{"compound": "HfO4Zr", "space_group": "Pc", "system": "Y-Ti pair (Y_{Hf}–Ti_{Hf}), polar orthorhombic phase, Hf and Zr in alternate (001) planes, charge 0, spin 1/2, about C1 symmetry, nucleus: Zr with 7 O at 2.03 to 2.29 Å, 2.27 Å from the atom with the most spin", "method": "PBEsol on HSE06 geometries", "remark": "a lower, rearranged state exists", "local spin population from Voronoi analysis [electrons]": -0.004}
{"compound": "atomic H adsorbate on the Al termination of Al3Ti(110) after preadsorption of I to an areal density of 8.6 atoms/nm²", "system": "lateral cell area: 1.4 nm²", "method": "rev-vdW-DF2", "remark": "the surface itself rearranges; the layer rearranges into a lower form than its reference; an adsorbed state may be short-lived; the search may have missed a lower arrangement of the layer; may include a further rebuilding of the surface", "net QTAIM charge on the adsorbate [e]": -0.83, "work function change upon adsorption, ΔΦ [eV]": 0.01, "highest harmonic vibrational frequency of the adsorbate [cm⁻¹]": 1335}
{"compound": "regular Si–O bond, near-interface, SiO2 on 4H-SiC polar faces, model #4", "system": "1.4 Å into the amorphous SiO2 from interface 1, the Si face, (0001), of 4H-SiC against SiO2, total charge 0, reaction: Si-O + H2O → Si-OH + H-O", "method": "HSE", "remark": "one path at one site in one model; not checked against measurements", "forward energy barrier [eV]": 1.51, "reverse barrier [eV]": 0.64, "energy change of the reaction (products minus reactants) [eV]": 0.88}
{"compound": "a-In–Ga–Zn–O with cation ratio In:Ga:Zn = 1:3:6", "system": "O atom (bonded to 4 Zn; 3.49 Å from the defect) at an O vacancy with one H 2.5 Å away (charge -1; as H on metal; the missing O was bonded to 1 Ga and 2 Zn; the metals nearest to the vacant site are Zn at 1.3 Å, Ga at 1.7 Å, Ga at 2.8 Å, Zn at 2.9 Å and Zn at 3.4 Å)", "method": "r²SCAN", "remark": "such values missed their lab check; a learned potential made the glass; metals trap two of the electrons, and in HSE06 such forms are almost never as stable as charge +1", "nuclear quadrupole coupling constant C_Q of ¹⁷O [MHz]": 0.80, "η_Q": 0.29}
{"compound": "monoclinic HfO2", "system": "W-C pair (W_{Hf}–C_{O}), charge -2, spin 1, on the O site with 4 Hf at a mean 2.20 Å, about C1 symmetry, nucleus: Hf with 7 O at 2.02 to 2.31 Å, 3.29 Å from the atom with the most spin", "method": "HSE", "remark": "hardly checked against measurements for such a metal; the isotropic part lacks core polarization", "smallest-magnitude principal value of the ¹⁷⁷Hf hyperfine tensor [MHz]": 6.77, "hafnium-177 hyperfine interaction tensor eigenvalue with the middle absolute value [MHz]": 6.91, "¹⁷⁷Hf principal hyperfine coupling constant (largest in magnitude) [MHz]": 7.35}
{"compound": "CuCl2 (bulk)", "space_group": "C2/m", "system": "etch reaction CuCl2(s) + 2 H2O(g) → Cu(OH)2(g) + 2 HCl(g)", "method": "rev-vdW-DF2//r2SCAN+rVV10", "remark": "only r2SCAN+rVV10 has a lab check's verdict; a structure isn't fully relaxed", "overall reaction energy per atom removed [eV]": 3.01}
{"compound": "zinc-blende GaP", "system": "antisite P on the Ga sublattice (P_{Ga}), net spin moment: 1 μB for charge +1, 0 μB for charge 0", "method": "r²SCAN", "total mass-weighted distortion ΔQ (+1/0) [amu^½ Å]": 7.01, "largest shift in atomic position between the relaxed +1 and 0 charge states [angstrom]": 1.14}
{"compound": "β-Si3N4", "space_group": "P63/m", "system": "Hf on Si's site next to interstitial O, net spin 1 μB at charge -1 and 0 μB at charge -2, in a metastable form at charge -1", "method": "r²SCAN", "remark": "one charge is never the lowest (negative U); from an extrapolated curve; such values missed their lab check", "E_rel (q = -1, from the q = -2 geometry) [eV]": 0.78, "electron–phonon coupling strength (Huang–Rhys factor) in charge state -1, from the geometry of charge state -2": 13}